DFT results

According to HSE06 on r²SCAN geometries, a Ga atom (bonded to 4 O; 3.99 Å from the defect) at an O vacancy holding one H (charge +1; as H on metal; the missing O was bonded to 1 In, 1 Ga and 2 Zn; nearest metals Ga at 2.0 Å, Zn at 2.2 Å, Zn at 2.4 Å, In at 3.0 Å and Ga at 3.1 Å) in InGaZnO4 with an amorphous structure (remark: such values missed their lab check; a learned potential made the glass) has a NQCC C_Q for Ga-71 of -15.3 MHz.
At the r²SCAN+rVV10//rev-vdW-DF2 level, the reaction HCl* → Cl* + H* on Mo(110) precovered with 8.0 Cl per nm² (1.12 nm² cell) (remark: the same calculation in rev-vdW-DF2 missed its lab check on clean surfaces' barriers; the layer rearranges into a higher form than its reference, and a lower one may exist; any barrier to entering the layer is left out; the saddle is mainly another motion than the bond's breaking) shows a transition-state energy referenced to the vapor-phase reactant of 0.28 eV.
At the B2GP-PLYP-D3(BJ)//ωB97X-D3(BJ) level, the gas-phase dissociation SiHCl2Br → SiHClBr + Cl (remark: not checked against measurements) shows an energy required to break the bond at T = 0 K of 4.60 eV.
At the LAK + Boltzmann transport with a constant mean free path level, intermetallic Rh4Pb5 (No. 69) (crystal structure from r²SCAN, cell edges a, b, c in order of increasing length) (remark: the same calculation in r2SCAN missed its lab check; a component's sign depends on the scattering that is assumed) shows an ordinary RH at 295 K (H ∥ a, low-field limit, negative if electron-like) of 5.57 ×10⁻¹⁰ m³/C, a weak-field ordinary Hall coefficient at 295 K with the magnetic field along the b axis of -0.939 ×10⁻¹⁰ m³/C, an ordinary Hall resistivity per unit field ρH/B at 295 K for weak B along c (negative for electron-like conduction) of 4.36 ×10⁻¹⁰ m³/C and an ordinary RH at 295 K (low-field limit, directional average, negative if electron-like) of 3.00 ×10⁻¹⁰ m³/C.
According to B2GP-PLYP-D3(BJ)//ωB97X-D3(BJ), the gas-phase dissociative ionization e⁻ + B(OiPr) → B⁺ + OiPr + 2 e⁻ (remark: not checked against measurements) has a 0 K thermochemical limit for the reaction of 14.78 eV.
At the HSE06 on r²SCAN geometries level, an In atom (bonded to 6 O; 3.06 Å from the defect) at an O vacancy holding two H (charge 0; as two H on metals; the missing O was bonded to 2 In and 2 Zn; nearest metals Zn at 1.8 Å, In at 2.2 Å, In at 2.4 Å, Zn at 3.0 Å and Ga at 3.4 Å) in amorphous In-Ga-Zn oxide (In:Ga:Zn = 1:1:2) (remark: such values missed their lab check, which had only other elements; a learned potential made the glass) shows a QCC C_Q for In-115 of 350 MHz.
At the RPBE//r²SCAN+rVV10 level, the reaction SiMe2Cl2 → SiMe2Cl* + Cl* (SiMe2Cl2 = dichlorodimethylsilane) on bare TiN(100) (1.16 nm² cell) (remark: not checked against measurements) shows a reaction energy from the separated reactants to the adsorbed products of -0.01 eV.
According to transition-state theory on ωB97M(2)//PBE0-D3(BJ), the gas-phase reaction Hf(NMe2)(OMe)3 → HfH(OMe)3 + MeN=CH2 (remark: not checked against measurements; the saddle lies below the separated products) has a base-10 logarithm of the high-pressure limiting rate constant (in s⁻¹) at 200 °C of -7.6, a base-10 logarithm of the high-pressure limiting rate constant (in s⁻¹) at 300 °C of -4.1 and a base-10 logarithm of the high-pressure limiting rate constant (in s⁻¹) at 400 °C of -1.6.